DFT-r2SCAN predicts that V7Mn5C4 (P4/mmm) has an E_hull (compound itself excluded from the hull) of 47 meV atom⁻¹ and an electronic density of states at the Fermi level N(EF) of 0.45 per eV per atom.
r²SCAN+U+rVV10 predicts that BiF6Mn (#12) has a formation enthalpy of -2.62 eV per atom.
r²SCAN+rVV10 predicts that Si2CO6 (Ima2) has a formation enthalpy of -2.48 eV per atom.
r²SCAN+rVV10 gives AuBa2F3MnTe2 (#12) a G of 16 GPa and an elastic modulus (E) of 42 GPa.
DFT-r2SCAN gives Cu2Al2O5 (P2/c) a calculated energy band gap of 0.50 eV.
DFT-PBEsol predicts that Al17BeFe9 (#107) has a fully quasi-harmonic average linear thermal expansivity at 300 K using the PBEsol functional of 10.7 10⁻⁶/K and a proportion of the positive thermal expansion contribution cancelled by negative-Grüneisen phonons at 300 K in PBEsol of 0.00 %.
DFT-r2SCAN gives CoFe2MnPt4 (#123) a ρ of 14.89 g/cm³, an E_hull (compound itself excluded from the hull) of 36 meV atom⁻¹, a cohesive energy (E_coh) of 5.39 eV per atom and an electronic density of states at the Fermi level N(EF) of 0.46 per eV per atom.
DFT-r2SCAN gives ScSi3Y3 (#14) a V/N of 22.6 Å³/atom.
DFT-r2SCAN predicts that the (320) surface of La2Ni2In (Pbam) (no spin) has a surface energy γ of 1.05 J m-2.
DFT-PBEsol predicts that the N2Nb2Zr(10-10) surface (#194) has a workfunction of 3.70 eV.
r²SCAN+rVV10 predicts that Hf2NPS (#166) has a formation enthalpy of -1.70 eV per atom.
DFT-r2SCAN predicts that LiRh4Sb3TeV3 (#215) has a V/N of 18.5 Å³/atom.